Task: estimate the rMS-RPBEl result for TaAl (space group P213) (on the lattice of TaSi).
Answer: density of states within about 0.2 eV of the Fermi level 0.743 states/eV per atom

Task: estimate the r²SCAN result for TlKSeS (space group Ima2, #46) (+1.5% [010] uniaxial strain) (remark: without LO-TO splitting).
Answer: top optical phonon 271 cm⁻¹

Q: What does AM05 give for ZnPdRhAl (space group Imm2, #44)?
A: The calculated band gap is 0.0 eV.

Task: estimate the PBEsol result for WCuAl4 (space group P4/mmm).
Answer: bulk modulus 110 GPa

Q: What does optB88-vdW give for Ba$_4$N$_2$HI (space group R-3m, #166)?
A: The volume is 29 Å³ per atom.

Q: What does PBEsol+D3(BJ) give for Mg3ZnO4 (space group Imm2) (at 4 GPa)?
A: The calculated band gap is 2.5 eV.

Q: What does evGW0@r2SCAN give for GeSi7 (space group Pmm2)?
A: The calculated smallest direct gap is 1.284 eV.

Q: What does PBEsol give for InRu$_2$Nb (space group I4/mmm, #139)?
A: The density of states within about 0.4 eV of the Fermi level is 0.241 states/eV per atom and the highest zone-centre vibration of the computed cell is 236.7 cm⁻¹.

Task: estimate the PET-MAD-S 1.6 (machine-learned potential) result for MgScAuPt (space group P4mm).
Answer: bulk modulus 91 GPa

Task: estimate the SG4 result for CuPt$_7$ (space group Fm-3m, #225).
Answer: energy of formation -0.1 eV per atom

Q: What does PBEsol give for Sb (space group P4/mmm, #123)?
A: The density is 7.050 g/cm³, the mean distance to the nearest neighbour is 3.040 Å, the lattice constant a is 3.071 Å, the lattice constant c is 3.040 Å and the mean distance from the Sb site to its first shell of neighbours is 3.601 Å.
When Sb (R-3m) is measured, the density is 6.62 g/cm³ (as-cast).

Task: estimate the r2SCAN+D3(BJ)-ATM result for V$_3$Ba$_2$O$_9$ (space group P2$_1$, #4) (+0.75% [001] uniaxial strain).
Answer: net moment 0.1 μB per atom